Simulation summary

[HSE06 on r2SCAN geometries] low-density a-InGaZnO4 model with ρ = 4.75 g·cm⁻³, O atom (bonded to 3 In; 3.98 Å from the defect) at an O vacancy (charge 0; the missing O was bonded to 1 In, 1 Ga and 1 Zn; nearest metals Ga at 1.5 Å, In at 1.9 Å, Zn at 2.2 Å, Ga at 3.3 Å and Ga at 3.4 Å) (remark: such values missed their lab check; a learned potential made the glass; the sign means little, as η is near 1): C_Q(¹⁷O) = 4.03 MHz